{"compound": "P21/c monoclinic phase of Hf₀.₂₅Zr₀.₇₅O₂ with Ca dopants at 3.12% of cation sites and charge-neutralizing O vacancies at 1.56% of sites", "system": "unstressed, disorder represented by a single Zr₂₄Hf₇CaO₆₃ quasirandom cell", "method": "DFT (PBEsol)", "remark": "not checked against measurements", "orientationally averaged ε∞": 5.14}
{"compound": "P21/c monoclinic phase of ZrO₂ with B dopants at 12.5% of cation sites and charge-neutralizing O vacancies at 3.12% of sites", "system": "unstressed, disorder represented by a single Zr₂₈B₄O₆₂ quasirandom cell", "method": "r2SCAN+rVV10", "remark": "not checked against measurements", "orientationally averaged ε∞": 4.54}